Calculated properties

The initial uptake of WF6 with no inhibitor on clean Co(0001) compared with amorphous SiO2 with an OH density of 4.1 nm⁻² (precursor pressure at the surface 10 Pa) was studied in transition-state theory on r2SCAN+rVV10 (no better than guessing on published processes) (remark: this method missed its lab check on sticking probabilities; first steps on ideal surfaces, not a film's selectivity; one patch of a glass that a learned potential made; the limits are for a further step that takes 1 s or no time; the slab has a lower form; this approach missed its lab check on selectivity; uptake on Co(0001) may be too high), where its lower bound on the base-10 logarithm of the uptake rate on Co(0001) relative to SiO2 at 250 °C equals -0.3, its lower bound on the base-10 logarithm of the uptake rate on Co(0001) relative to SiO2 at 400 °C equals -2.8, its lower bound on the base-10 logarithm of the uptake rate on Co(0001) relative to SiO2 at 550 °C equals -4.4, its upper bound on log10 of the uptake-rate ratio, Co(0001) to SiO2, at 250 °C equals 4.8, its upper bound on log10 of the uptake-rate ratio, Co(0001) to SiO2, at 400 °C equals 4.8 and its upper bound on log10 of the uptake-rate ratio, Co(0001) to SiO2, at 550 °C equals 4.6.